When an O atom (neighbours Ga at 1.87 Å (which has 4 O), Zn at 2.13 Å (5 O), Ga at 2.19 Å (5 O), In at 2.26 Å (6 O); 2.6 Å from the defect) at an O vacancy (charge +2; the missing O was bonded to 1 In and 2 Ga; nearest metals In at 2.2 Å, Ga at 2.4 Å, Ga at 2.8 Å, Ga at 2.9 Å and Zn at 3.0 Å) in In-Ga-Zn oxide (amorphous, 1:3:2 metal atomic ratio) is calculated with r²SCAN (remark: not checked against measurements; a learned potential made the glass; without the cell's charged background, about 0.2 eV higher per unit of positive charge; with the core hole its sign may differ), the O 1s XPS binding energy shift (initial-state approximation) referenced to the mean of all O sites in the defect-free film is 0.48 eV and the initial-state ΔBE(O 1s) vs. the same atom without the defect is 0.62 eV.
We ran HSE on a Mn atom occupying a Ga lattice site in beta-Ga₂O₃ [C2/m] (octahedral Ga site, neutral charge state with 4 unpaired electrons) and found that its nearest-neighbor Mn–O distance (2 O atoms) is 1.92 Å, its Mn–O bond-stretching force constant (2 nearest O neighbours) is 7.3 eV/Å², its Mn–O distance (3rd nearest O atom) is 1.97 Å, its spring constant for stretching between manganese and the 3rd closest oxygen atom is 5.9 eV/Å², its d(Mn–O) for the 4th nearest O atom is 2.02 Å and its spring constant along the line from manganese to the 4th closest oxygen atom is 4.0 eV/Å².
When the etch step (*N)(*O)2Si(NH2) + HF(g) → (*N)(*O)2SiF + NH3(g) (HF replacing NH2, with a neighbouring group of the surface as the proton's relay) on amorphous Si₂N₂O surface bearing 1.7 NH₂ groups, 3.4 OH groups and 3.4 NH groups per square nanometer (reacting Si: initial d(Si-O) = 1.63, 1.64 Å, d(Si-N) = 1.71, 1.72 Å, 1.71 Å bond broken, 1.18 nm² supercell) is calculated with r²SCAN+rVV10 (remark: one patch of a glass that a learned potential made; one site of one small amorphous model; the surface is metastable, as it has a lower form), the ΔZPE‡ (relative to the adsorbed state) is 0.05 eV, the zero-point correction to the barrier measured from the separated reactants is 0.15 eV and the change in zero-point energy upon adsorption, before reaction is 0.09 eV.
We ran optB86b-vdW on r²SCAN geometries on dissolved Mg in Ni3Si [Pm-3m] (rich limits set by the pure elements or spontaneous vacancies, ignoring other compounds) (remark: not checked against measurements) and found that its equilibrium interstitial diffusion activation energy Q in the Ni-rich limit, measured from its lowest-energy site is 5.58 eV and its equilibrium interstitial diffusion activation energy Q in the Si-rich limit, measured from its lowest-energy site is 5.16 eV.
When the reaction O-VO(OiPr)2* → O-VO(OH)(OiPr)* + MeCH=CH2 (alkene elimination; following O-H* + VO(OiPr)3 → O-VO(OiPr)2* + iPrOH; the grafted V is bonded to one O of the surface) on α-cristobalite SiO₂(101) with single silanols (one OH per surface Si) at 4.9 per nm² (A = 1.63 nm² per surface cell) is calculated with RPBE//r²SCAN+rVV10 (remark: not checked against measurements), the energy barrier is 1.96 eV and the reverse barrier from the adsorbed products is 1.39 eV.
When substitutional Ir in C [Fd-3m] (overall spin moment 0 μB when the defect charge is +1, 1 μB when it is 0) is calculated with r²SCAN (remark: such energies were too low in their lab check), the vertical emission energy for radiative electron capture at charge state +1 is 1.41 eV, the vertical excitation energy from the defect level to the CBM, initial charge state 0 is 1.96 eV, the vertical transition energy for radiative hole capture, initial charge state 0 is 2.40 eV and the Franck-Condon photoionization energy for hole release from charge +1 is 2.95 eV.
When a free-standing (010) slab of polar orthorhombic (Pca21) Hf₀.₅Zr₀.₅O₂ with 6 cation layers (polar axis c, Hf and Zr in alternate planes, 2×1 cell, bare, doped with 1 La for Hf and 1 interstitial H per 53 Å² cell, dopants in the outermost cation layer) is calculated with r²SCAN+rVV10 (remark: not checked against measurements; the k-mesh can miss a band edge), the ionization energy of the surface near the dopants is 6.32 eV, the ionization energy at the surface far from the dopants is 8.08 eV, the surface electron affinity on the side of the slab closer to the dopants is 2.30 eV, the χ (surface far from the dopants) is 4.06 eV and the calculated E_gap (counting any surface states) is 4.0 eV.
We ran r²SCAN on Rh impurity in Ag [Fm-3m] (remark: this method missed its lab check on differences between solutes) and found that its Q_vac (equilibrium, from the most stable site) is 2.10 eV.
We ran HSE06 on r²SCAN geometries on a Zn atom (bonded to 4 O; 3.73 Å from the defect) at an O vacancy (charge +2; the missing O was bonded to 2 Ga and 2 Zn; nearest metals Ga at 2.1 Å, Zn at 2.2 Å, Zn at 2.5 Å, Ga at 2.6 Å and Ga at 3.4 Å) in amorphous In-Ga-Zn oxide (In:Ga:Zn = 1:2:1) (remark: such values missed their lab check; a learned potential made the glass) and found that its nuclear quadrupole coupling constant C_Q of ⁶⁷Zn is -17.1 MHz.
When Ni(Me-amd)2 adsorbed on Ni/Si-terminated NiSi(111) precovered with 7.8 Ni per nm² (1.54 nm² cell, Me-amd: N,N'-dimethylacetamidinate) is calculated with rev-vdW-DF2 (remark: the surface itself rearranges), the longest intra-adsorbate C-C bond length is 1.51 Å.
When cleavage fracture on (001) planes in Al₃Ni [Pnma] (cementite-type structure, axes c < a < b, cut between atomic planes 1.10 Å apart, with Al outermost on both sides) is calculated with PBEsol on rescaled r²SCAN geometries (remark: not checked against measurements), the relaxed W_sep (1×1 cell, total for the two surfaces) is 3.03 J/m2, the rigid decohesion energy (sum over both surfaces, no relaxation) is 3.28 J/m2 and the maximum traction under rigid separation (estimated at the r2SCAN peak-traction opening) is 20.5 GPa.
When rock-salt MgO with 1 Ga and 1 Li on Mg sites in a 16-formula-unit supercell (lowest-energy configuration found, relaxed to zero stress, space group I4/mmm) is calculated with r²SCAN+rVV10 (remark: not checked against measurements), the O character of the VBM is 0.98.
When an O atom (bonded to 1 In and 3 Ga; 3.85 Å from the defect) at interstitial H (charge -1; as a hydroxyl; nearest metals Zn at 2.3 Å, Ga at 2.5 Å, In at 2.7 Å, In at 3.0 Å and Ga at 3.1 Å) in In-Ga-Zn oxide (amorphous, 2:3:1 metal atomic ratio) is calculated with r²SCAN (remark: such values missed their lab check; a learned potential made the glass; it may ionize in a larger cell; metals trap two of the electrons, and in HSE06 such forms are almost never as stable as charge +1; includes a lasting rearrangement of the glass), the C_Q (e²qQ/h) of ¹⁷O is 3.96 MHz and the EFG tensor asymmetry is 0.32.
We ran harmonic transition-state theory on rev-vdW-DF2 on the reaction Ni(EtCp)2* → Ni(EtCp)* + (EtCp)* on Ni(111) (remark: this method missed its lab check on barriers; only an estimate, as no saddle converged) and found that its log10(kf/s⁻¹) at 200 °C is 7.3, its log10(kf/s⁻¹) at 300 °C is 8.1, its log10(kf/s⁻¹) at 400 °C is 8.7, its lg(k_rev/s⁻¹) at 300 °C, site-normalised, unit coverages is -7.0 and its common logarithm of the reaction probability per molecule striking the surface from the gas at 300 °C is 0.0.
We ran RPBE on a single Zn adatom at a type-A step edge (square microfacet) of Ir(111) (remark: the same calculation in r2SCAN+rVV10 missed its lab check on metal adatoms) and found that its adsorption energy at the base of the step, with respect to an isolated atom (negative means binding) is -2.123 eV.
When the 13 O atoms (those within 4 Å of the defect) at an O vacancy (charge +2; the missing O was bonded to 1 Ga and 3 Zn; nearest metals Zn at 2.3 Å, Zn at 2.8 Å, Zn at 3.3 Å, Zn at 3.3 Å and Zn at 3.6 Å) in amorphous Ga-Zn oxide (Ga:Zn = 1:2) is calculated with r²SCAN (remark: not checked against measurements; a learned potential made the glass; includes a lasting rearrangement of the glass; without the cell's charged background, about 0.2 eV higher per unit of positive charge), the average initial-state O 1s core-level binding energy shift relative to the same atoms in the defect-free structure is 0.10 eV.
We ran HSE06 on r²SCAN geometries on an O atom (bonded to 2 Ga and 1 Zn; 3.87 Å from the defect) at an O vacancy holding one H (charge -1; as H on metal; the missing O was bonded to 3 Ga; nearest metals Ga at 1.6 Å, Ga at 1.7 Å, Ga at 2.1 Å, Ga at 3.2 Å and Ga at 3.6 Å) in amorphous gallium-zinc oxide (5:1 Ga:Zn) (remark: such values missed their lab check; a learned potential made the glass; metals trap two of the electrons) and found that its C_Q (e²qQ/h) of ¹⁷O is 4.60 MHz.
We ran rev-vdW-DF2 on solid Ga2(C4H11OSi)2(CH2SiMe3)4 (C4H11OSi has SMILES C[Si](C)(C)C[O-], CH2SiMe3 has SMILES C[Si](C)(C)[CH2-]) (molecular crystal, space group P-1, 2 formula units per primitive cell) and found that its average gallium–oxygen bond length is 1.995 Å, its average gallium–carbon bond length is 1.978 Å, its shortest nonbonded H...H distance between molecules is 2.12 Å, its nearest C–H distance between neighboring molecules is 2.75 Å and its nearest Si–H distance between neighboring molecules is 3.44 Å.
When the elementary step HBr* → Br* + H* on the Al-terminated Al₃Ta(110) surface bearing 7.2 pre-adsorbed Br per nm² (in-plane cell area 1.4 nm²) is calculated with harmonic transition-state theory on r²SCAN+rVV10//rev-vdW-DF2 (remark: the same calculation in rev-vdW-DF2 missed its lab check on clean surfaces' barriers; the layer has a lower arrangement that the search missed; the surface itself rearranges; may include a further rebuilding of the surface; any barrier to entering the layer is left out; the saddle is mainly another motion than the bond's breaking), the common logarithm of the reaction probability per surface collision from the gas phase at 300 °C, layer blocking not included is -3.0.
We ran PBEsol ΔSCF on HSE06 geometries on a Ge atom (bonded to 1 O at 1.80 Å and 2 Ge at 2.59 to 2.62 Å; 0.0 Å from the defect's centre; 0.3 Å into the Ge from the interface) at a Ge dangling bond (backed by two Ge and one O) (charge -1; 0.3 Å into the Ge from the interface) in a stack of GeO₂/Ge(001) interface (remark: atoms' shifts narrowly missed their lab check; one small model of the interface) and found that its Ge 2p binding energy shift with respect to the average in the interior of defect-free germanium is -0.54 eV, its initial-state (IS) core-level shift ΔEIS of Ge 2p, with the mean binding energy inside the defect-free germanium taken as zero is -0.97 eV and its contribution of final-state effects to ΔEB(Ge 2p), measured from the mean EB inside the Ge without the defect is 0.43 eV.
When a Cr atom occupying a Mg lattice site in MgSe₄Zn₃ [P-43m] (atomically ordered alloy) is calculated with r²SCAN with HSE06 band edges (remark: a charge may not be stable; this method missed its lab check), the upper limit of the stable charge-state range is 2 e.
When an In atom (bonded to 6 O; 2.00 Å from the defect) at an O vacancy (charge +2; the missing O was bonded to 3 In and 1 Zn; nearest metals In at 2.0 Å, Zn at 2.2 Å, In at 2.4 Å, In at 2.5 Å and In at 3.5 Å) in amorphous In-Zn oxide (In:Zn = 1:1) is calculated with r²SCAN (remark: not checked against measurements; a learned potential made the glass; without the cell's charged background, about 0.2 eV higher per unit of positive charge; with the core hole its sign may differ), the In 1s XPS binding energy shift (initial-state approximation) referenced to the mean of all In sites in the defect-free film is 0.47 eV and the initial-state ΔBE(In 1s) vs. the same atom without the defect is 0.13 eV.
When Hf at the Mo(001)/TiN(001) coincidence interface (solute occupying the most compressed Mo site, one per 0.79 nm², surface cells matched 8:9, rotated by 45°, TiN strained -0.7% and -0.7%) is calculated with r²SCAN (remark: not checked against measurements; an idealized interface, with no sites tried inside the TiN), the E_seg relative to a substitutional site in bulk Mo (negative if bound) is 0.42 eV.
When a PtSSe-GaS heterobilayer in AbbA BcA stacking with PtSSe uppermost, its Se atoms at the interface, Pt in the middle and S outermost (site letters run upward, cations lowercase and anions uppercase, layers constrained to equal in-plane lattice constants) is calculated with LDA (remark: not checked against measurements), the calculated E_gap is 1.5 eV.
We ran RPBE//r²SCAN+rVV10 on the reaction BaI* + F* + SiI4(g) → BaI2* + SiFI3(g) at a top Ba atom (originally bonded to 7 F) on BaF₂ (111) (surface area of 1.48 nm² per cell) (remark: not checked against measurements; a state may be metastable) and found that its reaction energy for uptake of the ligand is -0.40 eV.
We ran r²SCAN+rVV10 on the band of the S-H stretch of weakly hydrogen-bonded SH bonded to Ge (the higher in wavenumber of 2 such; one mode per cell) at the reacting site after the step S-H* + Hf(NMe2)4 → S-Hf(NMe2)3* + HNMe2 on SH/H-terminated Ge(100)-(2×1) (one of each per dimer, all SH on the same side of the dimer row) (in-plane cell area of 1.3 nm²) (remark: the product may have lower forms; rough for a hydrogen-bonded group) and found that its anharmonic frequency (Morse estimate) is 2491 cm-1.
When loss of one O atom from adsorbed MoOCl₃ to the surface, forming MoCl₃* and O*, on Si-terminated Mo₅Si₃(110) is calculated with RPBE//rev-vdW-DF2 (remark: a bond is so stretched that an adsorbate may be little more than its pieces; the barrier may be far too high, as the path may not begin at the reactant's lowest pose), the activation energy from the adsorbed reactant is 0.71 eV.
When a Ga atom (bonded to 4 O; 3.69 Å from the defect) at an O vacancy (charge +2; the missing O was bonded to 1 In and 2 Ga; nearest metals In at 1.9 Å, Ga at 2.2 Å, Ga at 2.7 Å, Ga at 3.4 Å and Ga at 3.5 Å) in amorphous In-Ga-Zn oxide (In:Ga:Zn = 3:2:1) is calculated with HSE06 on r²SCAN geometries (remark: such values missed their lab check; a learned potential made the glass; includes a lasting rearrangement of the glass), the ⁷¹Ga quadrupolar coupling constant C_Q is -26.3 MHz.
We ran r²SCAN+rVV10 on the reaction As-Se + HF → As-F + H-Se of one molecule with one As-Se bond in As₂Se₃ in the amorphous state (at a representative 2.4 Å As–Se bond, attacked As coordinated by 3 Se, leaving Se by 2 As, As–Se–As angle 106°, before adsorption of the molecule) (remark: a learned potential made the glass) and found that its atoms-in-molecules (AIM) charge on the As undergoing attack is 0.55 e and its Bader charge q(Se) of the leaving atom is -0.37 e.
When the aqueous conversion of [Pt(C2H7NO)2]²⁺ (square planar, singlet, ligand bound by 2 alcohol OH and 2 amine N, protonated at coordinated alcohol O ×2) to [Pt(C2H7NO)2(H2O)2]²⁺ (square planar, singlet, ligand bound by 2 amine N, protonated at alcohol O ×2) (balanced by liquid water; ligand, in any protonation state: ethanolamine) is calculated with ωB97M-V/SMD//B3LYP-D4 with 12 explicit outer waters and a learned potential's vibrations (remark: not checked against measurements; unsure by about 10 kJ/mol), the standard Gibbs free energy change at 25 °C is 6.0 kJ/mol.
When interstitial He in TiSi2 [Cmcm] (most stable site, He next to 5 Si, He taken from He gas) is calculated with r²SCAN+rVV10 on rescaled r²SCAN geometries (remark: not checked against measurements), the solution energy E_sol excluding zero-point energy is 4.09 eV and the solution energy E_sol with r²SCAN ZPE is 4.23 eV.
We ran r²SCAN-D4//ωB97X-D3(BJ) on the gas-phase ion-pair formation e⁻ + Te(NMe2)2 → Te(NMe2)⁻ + NMe2⁺ (rearranged) + e⁻ (remark: not checked against measurements) and found that its 0 K thermochemical threshold energy is 5.94 eV.